MnLa2Sb4 in P-4m2 by PET-OMat-S (machine-learned potential) -> volume 29.2 Å³/atom